{"formula": "methylated amorphous SiO₂ with 2.8 Si-CH₃/nm² and 1.4 OH/nm² (model of SiOCH)", "case": "reaction C2H3O2* + NH3 → AcOH + NH2* at a full inhibitor layer of acetic acid (bound by AcOH + OH* → C2H3O2* + H2O; 0.7 per nm²), 1.45 nm² supercell", "xc": "ωB97M-V//r2SCAN+rVV10", "remark": "r2SCAN+rVV10 missed its lab check on layers' densities and losses; a higher saddle may lie on the way; one patch of a glass that a learned potential made; the slab may have a lower form", "reaction barrier from the adsorbed state [eV]": 0.75, "ΔETS (vs. separated reactants) [eV]": 0.44}
{"formula": "clean (100) surface of TiN", "case": "reaction [C2H6N]* + Ru(EtCp)(NC4H4) → EtCp* + [C2H6N]Ru(NC4H4) (Ru(EtCp)(NC4H4) = (ethylcyclopentadienyl)(pyrrolyl)ruthenium) at a full inhibitor layer of bis(dimethylamino)dimethylsilane (bound by SiMe2(NMe2)2 → SiC4H12N* + C2H6N*; 1.1 per nm²), 1.78 nm² supercell", "xc": "rev-vdW-DF2//r2SCAN+rVV10", "remark": "not checked against measurements; from a constrained structure, not a true saddle; its electronic state is in doubt", "reaction barrier from the adsorbed state [eV]": 3.89}